Calculated properties

Task: estimate the PBEsol on HSE06 geometries result for N on O's site with added H (charge +5; spin moment 1 μB; 1.1 Å into the amorphous InGaZn4O7 from the interface; nearest its centre are O at 0.9 Å, H at 1.3 Å and N at 1.3 Å) in a stack of amorphous InGaZn4O7 with an amorphous Al2O3 overlayer (remark: atoms' shifts narrowly missed their lab check; one small model of the interface; includes a wider rearrangement of the stack; atoms move off their sites).
Answer: initial-state Zn 2p binding-energy shift caused by the defect (one atom 3.3 Å from the defect's centre) 1.08 eV, initial-state O 1s binding-energy shift caused by the defect (one atom 3.3 Å from the defect's centre) 0.76 eV, initial-state O 1s binding-energy shift caused by the defect (one atom 3.4 Å from the defect's centre) 0.14 eV, initial-state Al 2p binding-energy shift caused by the defect (one atom 3.5 Å from the defect's centre) 1.06 eV, initial-state Al 2p binding-energy shift caused by the defect (one atom 3.6 Å from the defect's centre) 0.97 eV and initial-state Al 2p binding-energy shift caused by the defect (one atom 3.7 Å from the defect's centre) 0.79 eV